First-principles data

Within HSE06, BaAgSeI (R-3m) is found to have a computed smallest direct gap of 2.42 eV, a computed E$_g$ (with SOC) of 2.29 eV and a computed minimum direct band gap with spin-orbit coupling of 2.29 eV.
Gd$_5$Ge$_3$O (P6$_3$/mcm) was studied in r²SCAN (remark: metallic, and in good metals electrons carry most of the heat), where its Pugh's ductility index (B/G) equals 1.57, its longitudinal speed of sound equals 4.31 km/s, its transverse wave speed c$_T$ equals 2.53 km/s, its v$_m$ equals 2.80 km/s, its Debye characteristic temperature equals 297 K and its glass limit of κ$_{lat}$ equals 0.66 W m-1 K-1.
ordered Zr$_2$Sn$_{0.5}$Si$_{0.5}$ (P4/mcc) was studied in r²SCAN, where its ΔE$_f$ equals -0.65 eV atom⁻¹.
Within r2SCAN+rVV10, KSc$_5$Se$_8$ (C2/m) is found to have an electric field gradient V$_{zz}$ at K of -1.34 ×10²¹ V/m², a K quadrupolar asymmetry parameter η$_Q$ of 0.90, a K quadrupolar coupling constant C$_Q$ (absolute value) of 1.96 MHz and a highest K NQR frequency of 1.10 MHz.
Within r2SCAN+rVV10, CsLuPo$_2$ (R$\bar{3}$m) is found to have a mean Bader effective charge Q$_B$ of Cs of 0.73 e, a mean Bader effective charge Q$_B$ of Lu of 1.76 e and a mean Bader effective charge Q$_B$ of Po of -1.25 e.
SrCaVF$_6$ (P$\bar{3}$1c) was studied in r2SCAN+U, where its V/N equals 15.8 Å³ per atom.
Within r²SCAN, LaAgO (P4/nmm) is found to have a V/N of 21.4 Å³ per atom.
ScTiO3 (R-3) was studied in r2SCAN+U, where its Pugh's ductility index (B/G) equals 3.37, its longitudinal speed of sound equals 8.07 km/s, its transverse wave speed c$_T$ equals 3.72 km/s, its v$_m$ equals 4.19 km/s, its Debye characteristic temperature equals 558 K and its glass limit of κ$_{lat}$ equals 1.7 W m-1 K-1.